crystal  case  theory  remark  d_short(Hf-F) of the reacting pairs at the TS [Å]  larger reactive Hf-F separation at the transition state [Å]  d_short(Cl-Hf) of the reacting pairs at the TS [Å]  larger reactive Cl-Hf separation at the transition state [Å]
amorphous HfO₂ bearing 6.7 fluorine atoms per square nanometer  reaction F* + HfCl4 → Cl* + HfFCl3 at a full inhibitor layer of aniline (bound by aniline → aniline*; 3.3 per nm²), 1.19 nm² of surface per supercell  r2SCAN+rVV10  one patch of a glass that a learned potential made; the slab has a lower form  1.97  2.96  2.52  2.89